With MACE-MPA-0+D3(BJ) (machine-learned potential), we obtain for a Zn_Al center (site 1 of 2) in Al4Ga3P7 (Imm2, orthorhombic) (1 out of 8) a substitution energy of 0.73 eV.
With HSE06 hybrid DFT, we obtain for a Sn_Si center in Hf3Si2 (P4/mbm, tetragonal) (1 out of 12) a substitution energy of 1.59 eV.
Calculations on a Sb_Ta center in TaAs (I41md, tetragonal) (1 out of 18) with r2SCAN+D3(BJ)-ATM+SOC (remark: doubtful: it includes the strain energy of another functional's geometry) yield a substitution energy of 4.61 eV.
With r2SCAN meta-GGA, we obtain for Rh substituting for Co in MgLa2CoO6 (R-3) (1 in 4) a substitution energy of 1.03 eV.
With r2SCAN meta-GGA, we obtain for a Cu_Au center in AuCaBa2 (P4/mmm, tetragonal) (1 out of 8) a substitution energy of 1.77 eV.
Calculations on a Zr_V center in Co5V4Sb5 (I-4, tetragonal) (1 out of 8) with PET-OMat-S (machine-learned potential) yield a substitution energy of -0.95 eV.
Calculations on a Ge_Ru center in rutile-type RuO2 (1 out of 8) with DFT (PBEsol) yield a substitution energy of -1.39 eV.
With r2SCAN+D4, we obtain for As substituting for P in a sheet of P (1 in 48) a substitution energy of 0.20 eV.
Calculations on an Ag_Cd center (site 3 of 4) in Zn2Cd4S3Te3 (P1, triclinic) (1 out of 8) with r2SCAN meta-GGA yield a substitution energy of 1.59 eV.
Calculations on an O_N center in ZnLa3N (R-3c, rhombohedral) (1 out of 6) with r2SCAN meta-GGA yield a substitution energy of -2.89 eV.
Calculations on a Hg_Ag center in AgS2 (Fmmm, orthorhombic) (1 out of 10) with DFT-LDA (remark: doubtful: it includes the strain energy of another functional's geometry) yield a substitution energy of 0.52 eV.
With BEEF-vdW, we obtain for a S_As center (site 1 of 5) in In7As5Sb2 (Cm, monoclinic) (1 out of 15) (remark: doubtful) a substitution energy of -0.41 eV.
Calculations on a Te_As center in Ga4NPAs2 (Amm2, orthorhombic) (1 out of 8) with SOGGA11 (remark: doubtful: it includes the strain energy of another functional's geometry) yield a substitution energy of 0.00 eV.
Calculations on a Ni_Fe center in Al2Rh3Fe (P4/mmm, tetragonal) (1 out of 4) with HSE06 hybrid DFT yield a substitution energy of 0.09 eV.
Calculations on a Na_Zr center (14-fold site) in Ga4Zr5 (P63/mcm, hexagonal) (1 out of 20) with r2SCAN+SOC yield a substitution energy of 1.99 eV.
Calculations on a Pb_Cd center (site 1 of 3) in Cd4S3Se (Pmn21, orthorhombic) (1 out of 16) with N12 (remark: doubtful: it includes the strain energy of another functional's geometry) yield a substitution energy of 0.73 eV.